HSE06 gives tetragonal TiTaMg$_{2}$ (P4/mmm) a calculated band gap of 0.00 eV.
SevenNet-l3i5 (machine-learned potential) predicts that rhombohedral KCuF$_{2}$ (R$\bar{3}$m) has an elastic constant C44 of 2.67 GPa, a Poisson's ratio (Hill average) of 0.419, a longitudinal speed of sound in a polycrystal of 3.152 km/s, a transverse speed of sound in a polycrystal of 1.176 km/s and an elastic Debye temperature of 143.2 K.